Relaxed structures from a DFT study of Ca on La's site in LaAlO3 (R-3c)

They can include metastable forms and reference structures, such as a clean host or a free molecule. Learned potentials proposed many of the starting structures, and made any amorphous part.

A periodic cell (Al32CaLa31O96, net moment 1 μB), relaxed in HSE06:
160
Lattice="0 0 -13.1112 0 -12.3987 4.3704 -10.7376 6.1994 4.3704" pbc="T T T"
Al -2.681 -1.551 -10.926
O -1.221 -2.216 -9.903
O -1.227 -7.162 -9.833
O -0.142 -4.693 -9.777
O -3.902 -2.527 -9.815
La -5.364 0 -9.833
O -2.828 -0.045 -9.773
La -8.049 4.646 -9.826
Al -5.389 -3.062 -8.718
Al -2.683 1.547 -8.741
O -5.227 -1.47 -7.754
O -2.557 -6.129 -7.739
La -2.691 -1.534 -7.656
O -7.905 3.146 -7.717
O -1.46 -8.616 -7.582
O -4.14 -8.324 -7.643
La -5.393 -6.201 -7.595
O -1.445 -3.685 -7.649
La -8.038 -1.546 -7.621
O -6.825 0.678 -7.58
O -1.447 0.671 -7.591
O -4.132 0.97 -7.648
La -5.375 3.098 -7.645
O -9.516 5.311 -7.594
O -4.113 -3.901 -7.478
Al -2.66 -4.694 -6.552
Al -8.052 4.647 -6.556
Al -8.037 -4.64 -6.546
Al -5.37 -0.023 -6.548
O -1.234 -10.26 -5.466
O -3.916 -9.974 -5.528
La -2.68 -7.782 -5.453
O -3.889 -5.671 -5.464
O -6.598 -5.327 -5.529
O -1.228 -5.291 -5.515
O -2.912 -3.156 -5.475
O -6.599 -0.974 -5.464
O -1.243 -0.988 -5.48
O -9.281 -0.666 -5.525
O -3.897 -0.642 -5.53
La -8.042 1.543 -5.467
La -2.681 1.549 -5.47
O -9.281 3.685 -5.468
O -5.527 -7.804 -5.391
O -0.15 -7.786 -5.4
O -8.22 -3.149 -5.393
Ca -5.479 -3.113 -5.386
O -5.516 1.503 -5.398
Al -5.372 -6.186 -4.374
Al -8.038 -1.556 -4.378
Al -2.721 -1.522 -4.375
Al -10.734 3.102 -4.373
Al -5.367 3.096 -4.369
O -2.534 -9.255 -3.34
O -6.829 -6.781 -3.274
O -1.458 -6.781 -3.279
La -2.735 -4.675 -3.268
O -10.591 -4.602 -3.343
La -8.045 -4.635 -3.289
O -5.221 -4.614 -3.332
O -1.488 -2.499 -3.305
O -9.508 -2.128 -3.278
O -4.131 -2.123 -3.267
La -10.722 0.005 -3.291
O -7.907 0.046 -3.345
La -5.383 -0.014 -3.3
O -2.516 0.038 -3.335
O -6.819 2.52 -3.277
O -10.576 4.697 -3.346
O -4.148 -7.086 -3.203
O -6.836 -2.43 -3.198
O -9.5 2.22 -3.22
O -4.138 2.215 -3.212
Al -2.685 -7.752 -2.183
Al -10.736 -3.096 -2.188
Al -5.372 -3.101 -2.204
Al -0.005 -3.116 -2.203
Al -8.045 1.548 -2.189
Al -2.684 1.547 -2.185
Al -10.736 6.198 -2.189
O -6.594 -8.424 -1.161
O -1.224 -8.415 -1.159
O -9.284 -3.772 -1.159
O -3.918 -3.77 -1.153
O -6.596 0.878 -1.159
O -3.91 -8.717 -1.086
La -10.729 -6.201 -1.096
La -5.373 -6.207 -1.097
O -6.6 -4.07 -1.086
O -1.24 -4.066 -1.109
La -8.049 -1.556 -1.097
La -2.698 -1.561 -1.101
O -0.183 -1.594 -1.071
O -9.286 0.587 -1.099
O -3.912 0.577 -1.092
La -10.699 3.101 -1.1
La -5.361 3.092 -1.095
O -0.15 -10.901 -1.027
O -8.189 -6.25 -1.011
O -2.839 -6.242 -1.031
O -5.518 -1.601 -1.023
O -8.193 3.057 -1.03
Al -8.051 -4.641 0.006
Al -2.686 -4.649 -0.005
Al -10.736 0.004 0.004
Al -5.369 0 -0.004
Al -0.006 0.003 -0.008
O -5.231 -7.698 1.024
O -2.532 -3.057 1.028
O -7.911 -3.042 1.016
O -10.565 1.585 1.032
O -5.217 1.6 1.021
O -1.454 -9.881 1.09
La -8.046 -7.737 1.093
La -2.688 -7.75 1.09
O -9.499 -5.23 1.096
O -4.134 -5.226 1.105
La -10.733 -3.095 1.094
La -5.375 -3.09 1.08
La 0.001 -3.093 1.085
O -6.819 -0.579 1.095
O -1.453 -0.585 1.085
La -8.051 1.552 1.094
O -9.516 4.063 1.082
O -6.809 -5.492 1.204
O -1.454 -5.529 1.151
O -9.511 -0.882 1.159
O -4.139 -0.886 1.158
O -6.825 3.776 1.16
Al -5.351 -6.204 2.204
Al -8.053 -1.552 2.184
Al -5.37 3.098 2.186
O -1.227 -11.509 3.214
O -9.28 -6.87 3.214
O -3.897 -6.892 3.191
La -2.661 -4.66 3.244
O -6.592 -2.242 3.192
O -9.287 2.435 3.217
O -2.832 -9.351 3.348
O -6.592 -7.159 3.287
La -8.043 -4.65 3.297
O -9.283 -2.524 3.275
O -8.197 -0.052 3.345
La -10.728 -0.008 3.276
O -6.605 2.128 3.27
O -5.433 -4.71 3.44
Al -8.049 -7.746 4.372
Al -2.688 -7.748 4.366
Al -10.734 -3.099 4.371
Al -8.053 1.547 4.37
O -7.908 -6.154 5.401
O -6.833 -3.678 5.449
O -10.585 -1.505 5.399
La -2.684 -10.845 5.457
La -10.731 -6.183 5.465
O -9.511 -3.986 5.528
O -9.507 0.968 5.459
Al -10.73 -0.003 6.55
O -9.288 -5.623 7.645
La -10.732 -3.105 7.648

A periodic cell (Al32CaLa31O96, charge +1, net moment 2 μB), relaxed in HSE06:
160
Lattice="0 0 -13.1112 0 -12.3987 4.3704 -10.7376 6.1994 4.3704" pbc="T T T"
O -1.228 -2.24 -9.924
La -0.003 -9.3 -9.828
O -0.126 -4.702 -9.767
O -3.903 -2.522 -9.814
La -5.365 0.004 -9.835
O -2.811 -0.048 -9.766
Al -5.389 -3.059 -8.719
Al -2.687 1.551 -8.74
O -2.562 -6.124 -7.754
O -1.443 -3.684 -7.653
O -5.238 -1.476 -7.741
La -2.683 -1.529 -7.661
O -7.924 3.144 -7.718
O -1.454 -8.603 -7.579
O -4.134 -8.329 -7.643
La -5.34 -6.211 -7.632
La -8.045 -1.53 -7.627
O -6.819 0.695 -7.578
O -1.445 0.689 -7.583
O -4.132 0.965 -7.649
La -5.385 3.082 -7.632
O -9.52 5.319 -7.584
O -4.108 -3.896 -7.47
Al 0 -9.297 -6.557
Al -2.651 -4.699 -6.557
Al -8.062 -4.601 -6.55
Al -5.371 -0.011 -6.551
Al -8.056 4.645 -6.554
O -1.241 -10.248 -5.463
O -3.926 -9.981 -5.531
La -2.656 -7.799 -5.463
O -3.869 -5.698 -5.463
O -6.551 -5.277 -5.46
O -1.218 -5.301 -5.528
O -2.894 -3.164 -5.468
Ca -5.434 -2.986 -5.462
O -1.242 -0.983 -5.477
O -6.611 -0.948 -5.463
O -9.289 -0.685 -5.531
O -3.907 -0.667 -5.541
La -8.049 1.543 -5.463
O -9.288 3.688 -5.463
La -10.736 6.196 -5.463
O -5.538 -7.795 -5.398
O -0.131 -7.79 -5.395
O -9.265 -5.615 -5.449
O -8.206 -3.15 -5.385
O -5.5 1.503 -5.396
Al -5.342 -6.253 -4.369
Al -8.043 -1.554 -4.375
Al -2.722 -1.518 -4.376
Al -10.733 3.099 -4.373
Al -5.369 3.093 -4.365
O -5.31 -4.59 -3.457
O -2.56 -9.242 -3.347
O -6.826 -6.792 -3.274
O -1.458 -6.784 -3.284
La -2.689 -4.68 -3.295
O -10.613 -4.603 -3.343
La -8.072 -4.64 -3.265
O -1.489 -2.482 -3.298
O -9.508 -2.139 -3.278
O -4.143 -2.121 -3.277
La -10.715 0.005 -3.294
La -5.39 0.003 -3.299
O -2.53 0.044 -3.344
O -7.93 0.053 -3.349
O -6.816 2.511 -3.275
O -10.584 4.705 -3.342
O -4.153 -7.043 -3.172
O -6.841 -2.401 -3.184
O -9.499 2.235 -3.208
O -4.138 2.229 -3.203
Al -2.684 -7.753 -2.177
Al -5.394 -3.063 -2.208
Al -0.008 -3.116 -2.203
Al -8.046 1.549 -2.187
Al -2.684 1.548 -2.184
O -3.95 -3.856 -1.256
O -6.602 -8.441 -1.16
O -1.224 -8.435 -1.171
O -9.291 -3.789 -1.161
O -6.595 0.861 -1.168
La -2.682 -10.847 -1.099
O -3.918 -8.711 -1.084
La -5.379 -6.229 -1.058
O -6.601 -4.08 -1.112
O -1.255 -4.063 -1.119
La -8.059 -1.551 -1.092
La -2.699 -1.561 -1.11
O -0.167 -1.599 -1.065
O -9.281 0.594 -1.088
O -3.91 0.575 -1.091
La -10.693 3.103 -1.105
La -5.362 3.087 -1.092
O -0.146 -10.903 -1.018
O -8.183 -6.256 -1.002
O -2.811 -6.265 -1.011
O -5.492 -1.618 -1.001
O -8.183 3.061 -1.028
Al 0.001 -9.301 -0.001
Al -2.691 -4.664 -0.02
Al -8.053 -4.644 0.007
Al -10.73 0.002 0.002
Al -5.368 -0.001 0
Al -0.007 0.001 -0.005
O -5.247 -7.693 1.023
O -7.916 -3.042 1.009
O -2.587 -3.047 0.98
O -10.592 1.593 1.024
O -5.228 1.602 1.016
La -0.008 -12.386 1.092
O -1.453 -9.883 1.092
La -2.682 -7.753 1.092
La -8.051 -7.742 1.098
O -9.493 -5.234 1.107
O -4.139 -5.231 1.092
La -10.735 -3.099 1.098
La -5.377 -3.086 1.092
La -0.008 -3.098 1.087
O -6.823 -0.582 1.092
O -1.459 -0.595 1.077
La -8.052 1.547 1.092
La -2.687 1.548 1.087
O -9.506 4.067 1.092
O -6.805 -5.483 1.206
O -1.452 -5.502 1.162
O -9.512 -0.871 1.169
O -4.146 -0.865 1.176
O -6.821 3.77 1.161
Al -10.735 -6.193 2.19
Al -5.353 -6.201 2.205
Al -8.053 -1.551 2.184
Al -2.689 -1.548 2.178
Al -5.375 3.094 2.183
O -1.222 -11.525 3.203
O -9.269 -6.854 3.25
O -3.907 -6.898 3.196
La -2.654 -4.655 3.242
O -6.591 -2.252 3.186
O -9.297 2.417 3.213
O -1.234 -7.162 3.269
O -6.591 -7.144 3.304
La -8.037 -4.642 3.295
O -9.28 -2.526 3.276
La -10.73 -0.012 3.277
O -6.612 2.136 3.273
La -8.079 4.612 3.29
O -2.821 -9.357 3.355
O -5.423 -4.707 3.441
O -8.186 -0.058 3.352
Al -8.035 -7.75 4.388
Al -2.682 -7.751 4.362
Al -8.056 1.543 4.372
O -10.599 -1.502 5.388
O -7.844 -6.151 5.483
O -9.511 -3.987 5.529
O -6.831 -3.672 5.461
O -9.505 0.959 5.46
Al -10.732 -0.004 6.55

A periodic cell (Al32CaLa31O96, net moment 1 μB), relaxed in HSE06:
160
Lattice="0 0 -13.1112 0 -12.3987 4.3704 -10.7376 6.1994 4.3704" pbc="T T T"
Al 0 -0.001 -13.109
O -1.231 -2.223 -9.911
La -0.001 -9.3 -9.827
O -0.15 -4.694 -9.772
La -2.676 -4.647 -9.829
La -5.366 -0.004 -9.829
O -2.834 -0.038 -9.775
La -0.004 -0.006 -9.831
O -6.604 2.141 -9.827
Al -5.367 -3.096 -8.723
Al 0.001 -3.1 -8.741
Al -2.689 1.553 -8.739
La -5.322 -6.167 -7.66
O -2.524 -6.153 -7.716
O -1.452 -3.676 -7.654
O -5.211 -1.497 -7.722
O -7.907 3.134 -7.7
O -1.456 -8.638 -7.592
O -4.131 -3.991 -7.601
La -8.034 -1.543 -7.627
La -2.701 -1.548 -7.637
O -6.825 0.666 -7.588
O -1.457 0.667 -7.589
O -4.141 0.971 -7.65
La -5.382 3.09 -7.635
O -9.518 5.302 -7.586
Al -8.061 -4.602 -6.552
Al -2.695 -4.639 -6.553
Al -8.058 4.649 -6.554
Al -5.372 -0.015 -6.549
O -1.236 -10.256 -5.459
O -3.921 -9.953 -5.521
La -2.659 -7.768 -5.473
O -3.882 -5.663 -5.462
O -1.217 -5.305 -5.53
La 0 -3.103 -5.47
Ca -5.304 -3.009 -5.539
O -6.596 -0.967 -5.461
O -1.225 -0.963 -5.459
O -9.282 -0.663 -5.524
O -3.901 -0.646 -5.528
La -8.054 1.539 -5.46
La -2.683 1.545 -5.463
O -9.288 3.685 -5.457
O -5.546 -7.775 -5.418
O -0.147 -7.788 -5.406
O -9.261 -5.612 -5.445
O -6.549 -5.249 -5.448
O -8.236 -3.139 -5.403
O -2.832 -3.142 -5.405
O -5.525 1.512 -5.408
Al -5.343 -6.242 -4.375
Al -8.033 -1.559 -4.379
Al -2.702 -1.557 -4.381
Al -5.371 3.094 -4.366
O -5.301 -4.589 -3.444
La -0.004 -9.296 -3.273
O -2.542 -9.246 -3.338
O -6.825 -6.791 -3.28
O -1.46 -6.776 -3.285
O -10.591 -4.614 -3.328
La -8.064 -4.634 -3.27
La -2.673 -4.628 -3.332
O -9.512 -2.137 -3.281
O -4.137 -2.121 -3.266
La -10.733 0.007 -3.282
O -7.91 0.048 -3.34
La -5.38 -0.01 -3.306
O -2.527 0.042 -3.336
La -0.018 0.003 -3.28
O -6.823 2.518 -3.276
O -10.576 4.695 -3.326
La -8.06 4.654 -3.271
O -4.152 -7.056 -3.193
O -6.852 -2.412 -3.177
O -1.455 -2.433 -3.222
O -9.511 2.215 -3.215
O -4.143 2.209 -3.219
Al 0 -12.39 -2.178
Al -2.684 -7.743 -2.182
Al -10.736 -3.1 -2.186
Al -5.393 -3.061 -2.209
Al -0.005 -3.1 -2.188
Al -2.688 1.549 -2.187
Al -8.051 1.551 -2.186
O -3.943 -3.84 -1.25
O -1.224 -8.413 -1.158
O -6.595 0.883 -1.155
O -3.922 -8.714 -1.092
O -6.603 -8.413 -1.144
La -5.372 -6.222 -1.06
O -6.598 -4.08 -1.11
O -1.242 -4.065 -1.101
O -9.285 -3.763 -1.148
La -8.056 -1.551 -1.094
La -2.691 -1.558 -1.113
O -9.279 0.589 -1.084
O -3.911 0.582 -1.088
La -5.367 3.089 -1.091
O -0.162 -10.884 -1.037
O -2.825 -6.264 -1.014
O -8.214 -6.243 -1.032
O -5.505 -1.605 -1.014
O -0.153 -1.59 -1.037
O -8.208 3.068 -1.039
Al -8.055 -4.651 -0.001
Al -2.69 -4.665 -0.02
Al -10.736 0.002 -0.001
Al -5.368 0.001 0
O -5.218 -7.707 1.04
O -7.897 -3.061 1.033
O -2.573 -3.051 0.988
O -10.591 1.597 1.031
O -5.215 1.594 1.032
O -1.455 -9.881 1.092
La -2.682 -7.745 1.094
O -9.505 -5.235 1.098
O -4.145 -5.232 1.078
La -5.375 -3.088 1.104
La -0.015 -3.099 1.092
O -6.828 -0.583 1.088
O -1.459 -0.588 1.087
La -2.692 1.55 1.091
La -8.057 1.551 1.091
O -6.827 3.738 1.147
O -9.499 4.073 1.101
O -6.825 -5.541 1.15
O -1.456 -5.524 1.156
O -9.516 -0.887 1.159
O -4.148 -0.875 1.163
Al -5.369 -6.196 2.189
Al -8.054 -1.548 2.189
Al -2.693 -1.545 2.178
Al -5.373 3.102 2.181
O -1.223 -11.51 3.217
O -3.914 -6.853 3.221
O -6.593 -2.212 3.212
O -9.29 2.434 3.221
O -2.843 -9.34 3.336
O -6.597 -7.154 3.295
O -1.234 -7.167 3.272
O -9.267 -6.83 3.261
O -5.519 -4.684 3.33
La -8.037 -4.641 3.284
O -9.281 -2.519 3.278
O -3.913 -2.515 3.272
La -10.735 -0.008 3.279
O -8.205 -0.04 3.337
La -8.075 4.619 3.286
Al -8.037 -7.751 4.388
Al -2.682 -7.748 4.368
Al -10.736 -3.099 4.369
Al -8.056 1.544 4.374
O -10.583 -1.511 5.403
O -4.137 -8.328 5.461
O -7.826 -6.162 5.497
O -9.513 -4.006 5.514
O -6.835 -3.684 5.45
O -9.511 0.965 5.46
Al -10.735 -0.002 6.554

A periodic cell (Al32CaLa31O96, charge -1), relaxed in HSE06:
160
Lattice="0 0 -13.1112 0 -12.3987 4.3704 -10.7376 6.1994 4.3704" pbc="T T T"
O -1.441 -0.6 -12.016
Al -2.686 -1.549 -10.923
O -0.191 -4.655 -9.824
La -2.691 -4.646 -9.824
O -1.242 -2.164 -9.843
La -5.369 -0.007 -9.824
O -2.875 -0.003 -9.827
La 0 -0.001 -9.833
O -6.611 2.153 -9.832
Al -5.37 -3.099 -8.722
Al -0.002 -3.098 -8.74
Al -2.686 1.547 -8.739
O -2.493 -6.192 -7.656
O -4.114 -4.039 -7.663
O -5.184 -1.528 -7.681
O -7.865 3.106 -7.656
O -1.445 -8.687 -7.64
La -5.37 -6.166 -7.623
La -0.002 -6.197 -7.648
O -1.439 -3.7 -7.646
La -8.028 -1.564 -7.623
La -2.713 -1.563 -7.623
O -6.815 0.617 -7.636
O -1.446 0.611 -7.639
O -4.13 0.951 -7.648
La -5.371 3.102 -7.648
O -9.5 5.259 -7.639
Al -0.004 0 -6.556
Al -8.033 -4.639 -6.547
Al -2.704 -4.634 -6.547
Al -5.373 -0.023 -6.546
O -1.242 -10.248 -5.462
O -3.927 -9.912 -5.473
O -5.561 -7.754 -5.455
O -0.191 -7.755 -5.454
La -8.049 -7.742 -5.463
La -2.686 -7.747 -5.463
O -3.916 -5.617 -5.462
O -6.61 -5.257 -5.471
O -1.242 -5.26 -5.471
La -10.736 -3.1 -5.463
O -8.27 -3.104 -5.455
Ca -5.368 -3.102 -5.463
O -2.881 -3.104 -5.455
La -0.009 -3.1 -5.463
O -6.608 -0.953 -5.462
O -1.242 -0.947 -5.462
O -9.295 -0.611 -5.472
O -3.915 -0.59 -5.471
La -8.05 1.543 -5.463
O -5.562 1.545 -5.455
La -2.686 1.548 -5.463
O -9.296 3.703 -5.462
Al -10.736 -6.197 -4.369
Al -5.373 -6.175 -4.379
Al -0.004 -6.197 -4.369
Al -8.032 -1.558 -4.379
Al -2.704 -1.563 -4.379
Al -5.37 3.098 -4.369
O -2.494 -9.292 -3.285
O -4.13 -7.138 -3.269
O -6.815 -6.804 -3.281
O -1.446 -6.798 -3.279
O -5.184 -4.657 -3.262
O -10.545 -4.643 -3.286
La -8.028 -4.632 -3.302
La -2.713 -4.632 -3.302
O -1.44 -2.487 -3.272
O -9.498 -2.148 -3.278
O -4.113 -2.147 -3.254
O -7.866 0.01 -3.289
La -5.371 -0.029 -3.303
O -2.492 0.006 -3.285
La -0.002 0.002 -3.278
O -9.497 2.165 -3.269
O -4.13 2.16 -3.27
O -6.815 2.503 -3.278
O -10.544 4.656 -3.286
O -6.824 -2.475 -3.244
Al -8.055 -7.747 -2.186
Al -2.686 -7.744 -2.187
Al -10.735 -3.1 -2.187
Al -5.37 -3.099 -2.204
Al -0.003 -3.1 -2.186
Al -2.689 1.548 -2.187
Al -8.053 1.55 -2.186
O -0.191 -10.852 -1.086
O -3.927 -8.695 -1.091
O -6.611 -8.361 -1.102
O -1.242 -8.359 -1.101
O -8.243 -6.206 -1.083
La -5.369 -6.192 -1.102
O -2.875 -6.206 -1.082
La 0 -6.198 -1.092
O -6.613 -4.043 -1.086
O -1.242 -4.044 -1.091
O -9.298 -3.711 -1.099
O -3.929 -3.714 -1.096
La -8.048 -1.553 -1.101
O -5.556 -1.555 -1.079
La -2.691 -1.553 -1.102
O -0.192 -1.554 -1.085
O -9.297 0.603 -1.093
O -3.927 0.605 -1.09
O -6.614 0.937 -1.1
O -8.244 3.095 -1.084
La -5.37 3.1 -1.093
Al -8.055 -4.648 -0.002
Al -2.686 -4.649 -0.002
Al -5.37 0.001 -0.003
O -1.444 -9.899 1.092
La -8.054 -7.746 1.093
O -5.18 -7.745 1.088
La -2.688 -7.745 1.093
O -6.813 -5.585 1.101
O -1.441 -5.587 1.098
O -9.499 -5.253 1.089
O -4.126 -5.254 1.092
La -10.736 -3.098 1.093
O -7.869 -3.093 1.085
La -5.371 -3.098 1.093
O -2.496 -3.093 1.085
La -0.004 -3.098 1.093
O -9.5 -0.934 1.105
O -4.126 -0.932 1.101
O -6.812 -0.602 1.092
La -2.688 1.549 1.093
O -10.544 1.556 1.085
La -8.054 1.55 1.093
O -5.18 1.56 1.081
O -6.815 3.709 1.101
O -9.496 4.047 1.092
Al -5.37 -6.198 2.188
Al -8.055 -1.549 2.188
O -1.244 -11.461 3.271
O -2.878 -9.304 3.286
O -6.614 -7.146 3.278
O -1.244 -7.146 3.278
O -9.296 -6.811 3.27
O -3.926 -6.812 3.268
O -5.557 -4.654 3.281
La -8.048 -4.646 3.287
O -9.298 -2.497 3.277
O -3.93 -2.494 3.273
O -6.613 -2.165 3.264
O -8.243 -0.003 3.285
O -9.296 2.488 3.269
Al -8.053 -7.748 4.372
Al -2.689 -7.746 4.373
Al -10.735 -3.097 4.373
Al -8.055 1.549 4.372
O -6.823 -3.712 5.439
O -4.129 -8.347 5.464
O -7.866 -6.197 5.459
O -9.498 -4.039 5.472
O -10.545 -1.544 5.456
O -9.499 0.953 5.462
Al -5.37 -9.295 6.555
Al -10.736 0 6.555
O -9.296 -5.597 7.649
